Calculated properties

## Ir2Se2BrCl (P2/m)
r2SCAN+rVV10 results
net magnetic moment: 0.0 μB per atom

## scheelite-type SrWO4
r2SCANh results
net magnetic moment: 0.0 μB per atom

## Ra3BaCo4O12 (Cm)
r2SCAN+U results
net magnetic moment: 0.1 μB per atom

## K4TiSe4 (I-4)
DFT (PBE) results
net magnetic moment: 0.0 μB per atom

## AlCr2VO6 (R3)
r2SCAN+U results
net magnetic moment: 0.0 μB per atom

## GdRhO3 (Cmcm)
r2SCAN meta-GGA results
remark: the magnetic order is undecided
net magnetic moment: 0.0 μB per atom

## SrBi2Te4 (R-3m)
DFT (PBE) results
net magnetic moment: 0.0 μB per atom

## NiReSbO6 (P42nm)
r2SCAN meta-GGA results
net magnetic moment: 0.0 μB per atom

## Li2Ca6Fe2N5 (C2/m)
r2SCAN meta-GGA results
net magnetic moment: 0.0 μB per atom

## Hg2TeS (P3221)
r2SCAN+rVV10 results
net magnetic moment: 0.0 μB per atom

## Cu2HfTeS2 (C2/m)
r2SCAN meta-GGA results
net magnetic moment: 0.0 μB per atom

## TlMnCrI6 (P-31c)
r2SCAN+U+rVV10 results
net magnetic moment: 0.9 μB per atom

## Rb2Bi2SnS6 (P-3)
r2SCAN meta-GGA results
net magnetic moment: 0.0 μB per atom

## PbIF (P4/nmm)
HSE06+D3 results
net magnetic moment: 0.0 μB per atom

## CsYS4 (P4/nbm)
r2SCAN+rVV10 results
net magnetic moment: 0.0 μB per atom

## Sr2InTaO6 (R32)
r2SCAN meta-GGA results
net magnetic moment: 0.0 μB per atom